| Crystal | Symmetry | Functional | Result |
|---|---|---|---|
| La3InAl2 | P-3m1 | r2SCAN | 5d-projected local density of states at the Fermi level per eV per lanthanum atom 0.36; 4f-projected local density of states at the Fermi level per eV per lanthanum atom 0.048; 5s-projected local density of states at the Fermi level per eV per indium atom 0.033; 5p-projected local density of states at the Fermi level per eV per indium atom 0.13; 3p-projected local density of states at the Fermi level per eV per aluminum atom 0.15 |
| BaMg2Ga | P4/nmm | r2SCAN | 5d-projected local density of states at the Fermi level per eV per barium atom 0.72; 4s-projected local density of states at the Fermi level per eV per gallium atom 0.017; 4p-projected local density of states at the Fermi level per eV per gallium atom 1.09 |
| MgAg6In | Amm2 | r2SCAN | 4d-projected local density of states at the Fermi level per eV per silver atom 0.041; 5s-projected local density of states at the Fermi level per eV per indium atom 0.12; 5p-projected local density of states at the Fermi level per eV per indium atom 0.48 |
| La12CuIn3 | P4/mmm | r2SCAN | 5d-projected local density of states at the Fermi level per eV per lanthanum atom 1.18; 4f-projected local density of states at the Fermi level per eV per lanthanum atom 0.11; 3d-projected local density of states at the Fermi level per eV per copper atom 0.18; 5s-projected local density of states at the Fermi level per eV per indium atom 0.012; 5p-projected local density of states at the Fermi level per eV per indium atom 0.50 |